First-principles data

formula, space group, case, theory, remark, result
Mg7Se5Te2, #160, under uniaxial strain of +2% in the [11-20] direction, SCAN, -, harmonic mean of the directional hole effective masses 0.551 m0
Nb8Fe intermetallic, #69, under an applied pressure of 8 GPa, DFT-LDA, -, DOS near E_F (about ±0.2 eV) 0.942 states/eV per atom
MnFe6Pt, Pmm2, -, PET-OMat-S (machine-learned potential), -, E_form -0.01 eV/atom
AgNCO, #63, under an applied pressure of 8 GPa, rev-vdW-DF2, -, electron effective mass m* 0.54 m0
HfZr2Ni4Ge4 (hafnium zirconium nickel germanide), #71, -, HISS, -, volume 14.7 Å3/atom
LiZnFeO3, C2, -, r²SCAN, -, volume 9.2 Å3/atom
KCuH3 (potassium copper hydride), #139, fixed KAuH3 cell, GW (G0W0 from r2SCAN), -, calculated bandgap energy 2.57 eV
Rb3RhO4 (rubidium rhodium oxide), #139, under uniaxial strain of -3% in the [100] direction, GGA-PBEsol, -, net magnetic moment μ 0.25 μB per atom
AlGeNO2, #74, -, SevenNet-l3i5+D3(BJ) (machine-learned potential), -, volume 9.4 Å3/atom
La2FeRhGe4 (lanthanum iron rhodium germanide), #38, -, TM, "doubtful: the average over energy may be far from the value at the Fermi level itself, and can even change the other way", DOS near E_F (about ±0.2 eV) 0.444 states/eV per atom
Ba3Ga4Ge2, C2/m, "+1.5% biaxial strain in the (001) plane, other dimensions held", BEEF-vdW, -, calculated bandgap energy 0.00 eV
C14H18Ag2Cl4N2, #12, +1.5% (001) biaxial strain, rVV10, doubtful, electron effective mass m* 1.04 m0